Calculations on chalcopyrite InGaP2 (space group I-42d) with r2SCAN (remark: signs depend on the cell's orientation) yield an e14 of -0.04 C/m2 and an e36 of -0.05 C/m2.